First-principles data

* amorphous In-Zn mixed oxide with a molar In-to-Zn ratio of 1:1, O atom (bonded to 2 In and 2 Zn; 2.70 Å from the defect) (the lower in shift of 2 such) at an O vacancy holding one H (charge -1; as H on metal; the missing O was bonded to 3 In and 1 Zn; nearest metals In at 1.7 Å, In at 2.3 Å, In at 2.5 Å, In at 2.5 Å and Zn at 3.5 Å): r²SCAN (remark: not checked against measurements; a learned potential made the glass; it may ionize in a larger cell; metals trap two of the electrons, and in HSE06 such forms are almost never as stable as charge +1; without the cell's charged background, about 0.2 eV higher per unit of positive charge; with the core hole its sign may differ) initial-state O 1s core-level binding energy shift relative to the O average in the defect-free film -0.02 eV, initial-state O 1s core-level binding energy shift relative to the same atom in the defect-free structure -0.03 eV